Calculated properties

Compound & System & Functional & Remark & Result \\
\hline
borosilicate glass with four B to 15 Si (modelled as Si30B8O72) & reaction Si-O + HCl → Si-Cl + H-O of one molecule with one Si-O bond, at one 1.62 Å bond picked as typical, with the attacked Si bonded to 4 O, and the leaving O to 2 Si at an angle of 130° to the bond & r2SCAN+rVV10 & not checked against measurements; the glass is a bond-switching model & energy of the molecule beside the bond before it reacts (relative to the free gas and the empty glass) 0.61 eV \\
Pt(MeCp)Me3 adsorbed on bare Ni(111) & coverage 1.20 per nm², intact & rev-vdW-DF2 & the same calculation in r2SCAN+rVV10 missed its lab check; partly dissociated, with a bond stretched by over 18% & adsorption energy (negative if bound) -1.78 eV \\
polar orthorhombic (Pca21) Hf0.75Zr0.25O2 with Gd on 12.5% of the cation sites and compensating vacancies on 3.12% of the O sites & stress-free, one quasi-random Hf21Zr7Gd4O62 cell & HSE06 on r2SCAN+rVV10 geometries & not checked against measurements; 4f levels left out & calculated band gap (counting any defect levels) 5.38 eV \\
hydrogen interstitial (H_i) in a-In-W-Zn-O with In:W:Zn = 3:1:2 & +1 charge, hydroxyl H on an O linked to Zn at 2.01 Å and In at 2.27, 2.39 Å, next O at 2.01 Å from H & r²SCAN & a learned potential made the glass; this method's wavenumbers just missed their lab check & harmonic O-H stretch wavenumber 3591 cm-1; O-H bond length 0.975 Å; Bader charge of H 0.60 e \\
Mg-doped zinc-blende BeO (16.7% of cations replaced) & zero pressure, one Be₄₀Mg₈O₄₈ SQS & r²SCAN & not checked against measurements & lattice constant a 3.927 Å \\
gold interstitial in amorphous HfSiO₄ & charge q = +1, average of all cells & PBEsol on r2SCAN geometries & not checked against measurements; a learned potential made the glass; a lower path may be missing & barrier to migrate 10 Å from its lowest site 1.29 eV \\
Si-N bond cleavage in Si(NHSiH₃)(NH₂)₂-NHSiH₃ (silicon nitride cluster model) by HO₂⁻ in water, O-O bond of HO₂⁻ retained & 3 additional explicit water molecules, 1 M etchant, associative mechanism & r2SCAN-D4/SMD//B3LYP-D4 & this method missed its lab check & Gibbs energy of the reactant complex relative to the separated reactants (25 °C) 14.0 kJ/mol; Gibbs energy of the intermediate relative to the separated reactants (adduct, 25 °C) 30.6 kJ/mol; Gibbs energy of the second transition state relative to the separated reactants (Si-N breaks and H transfer, 25 °C) 40.3 kJ/mol; Gibbs energy of the product complex relative to the separated reactants (25 °C) -27.9 kJ/mol \\
a Ge dangling bond (backed by three Ge) near the interface of GeO2 on Ge(001) & 1.5 Å into the Ge from interface 2, total charge 0, reaction: Ge-H + H2O → Ge-OH + H2 & r²SCAN & one path at one site in one model; the products have a lower arrangement; not checked against measurements & energy of the final state relative to the neutral passivated site alone and H2O in the gas 0.15 eV \\